Simulation summary

When a sheet of GeSb2Se4 is calculated with rev-vdW-DF2 (remark: doubtful), the EA is 5.0 eV.